r2SCAN predicts that Mg4Pt3AuGa2 (C2) has a formation energy of -0.74 eV per atom.
r2SCAN predicts that SnIn<sub>2</sub>BeAs<sub>2</sub>P<sub>2</sub> (C2, No. 5) (external pressure of 3 GPa) (remark: without LO-TO splitting) has a highest zone-center phonon of 561 cm⁻¹.
PBEsol gives CaBa<sub>4</sub>Te<sub>5</sub> (I4/mmm, No. 139) (under biaxial strain of +2.4% in the (110) plane) an energy relative to the unstrained cell of 11.37 meV/atom and a mean in-plane stress, positive in tension of 1.776 GPa.
r2SCAN+D3(BJ) predicts that monoclinic LiAlSe2O8 (C2/m) has a formation energy of -1.49 eV per atom.
r2SCAN gives Al<sub>2</sub>Co<sub>3</sub>Zn (P4/mmm, No. 123) a density of states within about 0.2 eV of the Fermi level of 0.308 states/eV per atom, a Drude plasma energy (mean over directions) of 4.159 eV, a Drude plasma energy (in the basal plane) of 4.432 eV, a Drude plasma energy (along c) of 3.551 eV, a resistivity times mean free path, ρλ (mean over directions) of 14.83 10⁻¹⁶ Ω m² and a resistivity times mean free path, ρλ (in the basal plane) of 12.95 10⁻¹⁶ Ω m².
r2SCAN predicts that RhIr<sub>2</sub>V (P4/mmm, No. 123) (under biaxial strain of +2% in the (110) plane) has a volume of 14.1 Å³ per atom.
LDA gives AlGaSc<sub>2</sub> (Fm-3m, No. 225) (remark: doubtful) a mean Fermi velocity of 3.472 10⁵ m/s.
SOGGA gives Al<sub>3</sub>HgZn<sub>2</sub>Sc<sub>6</sub> (Cmmm, No. 65) a density of states within about 0.4 eV of the Fermi level of 0.651 states/eV per atom and an energy of mixing from Sc2ZnAl and Sc2HgAl in the P4/mmm structure of 5.866 meV/atom.
HISS gives RuMo<sub>4</sub> (I4/m, No. 87) a calculated band gap of 0.00 eV.
PBEsol gives GeSiO<sub>4</sub> (Cmmm, No. 65) a lowest optical phonon at the zone centre (negative if imaginary) of 174.7 cm⁻¹, a mean lattice thermal conductivity at 300 K of 50.39 W/(m K) and a mean lattice thermal conductivity at 300 K with a single isotope of each element of 52.81 W/(m K).
PET-OMat-S+D3(BJ) (machine-learned potential) gives GaSbSSe<sub>3</sub> (P1, No. 1) a lowest optical phonon at the zone centre (negative if imaginary) of 40.56 cm⁻¹.
PBEsol gives Ta<sub>2</sub>SiGe (P2/m, No. 10) a volume of 15.9 Å³ per atom.